Calculated properties

DFT (PBEsol) predicts that a sheet of Sn2Si2S2TeSe5 (remark: doubtful) has a work function of 5.39 eV. DFT (PBEsol) gives Na3MnCAsO7 (P21/m, monoclinic) (remark: doubtful) a hole mass (harmonic mean over directions) of 1.913 m_e. HSE06 hybrid DFT predicts that the (11-20) surface of Al4P3As (R3m) (5.9 Å film) has a computed band gap of 0.96 eV. DFT (PBEsol) predicts that a (001)-oriented B1 HfN surface (slab thickness = 11.3 Å) has a density of states within about 0.2 eV of the Fermi level of 0.321 states/eV per atom.